At the DFT (PBE) level, YRe2SiC [Cmcm] shows a magnetic moment of 0.0 μB per atom.
According to r2SCAN meta-GGA, Re<sub>2</sub>Ir [Pnma] has a ΔH<sub>f</sub> of -0.2 eV/atom.
According to DFT (PBE), Ti<sub>5</sub>Nb<sub>8</sub> [I4/m] has a calculated density of 7.08 g/cm³, a ΔE vs. competing phases of 46 meV per atom, a cohesive energy per atom of 6.29 eV/atom and an electronic density of states at the Fermi level N(E<sub>F</sub>) of 1.95 per eV per atom.
At the DFT (PBE) level, Lu<sub>2</sub>Mo<sub>3</sub>Si<sub>4</sub> [P2<sub>1</sub>/c] shows a cell volume per atom of 16 Å³/atom.
At the DFT (PBE) level, Sc<sub>3</sub>Te [Pm-3m] shows a maximum magnetic moment on an individual atom of 0.43 μB, a saturation magnetic polarisation J<sub>s</sub> of 0.24 T, an abs((N_↑ − N_↓)/(N_↑ + N_↓)) at E<sub>F</sub> of 6 % and a min(E<sub>non</sub>-FM) − E<sub>FM</sub> of 11 meV per magnetic atom.
At the r2SCAN+rVV10 level, LiSnBr3 [R-3c] shows a magnetic moment of 0.0 μB per atom.
According to DFT (PBE), half-Heusler ScPtSb has a cell volume per atom of 22 Å³/atom.
At the r2SCAN meta-GGA level, UNi<sub>4</sub>B<sub>2</sub> [P4<sub>2</sub>/mnm] shows a maximum magnetic moment on an individual atom of 1.18 μB, a saturation magnetic polarisation J<sub>s</sub> of 0.26 T, an abs((N_↑ − N_↓)/(N_↑ + N_↓)) at E<sub>F</sub> of 10 % and a min(E<sub>non</sub>-FM) − E<sub>FM</sub> of 11 meV per magnetic atom.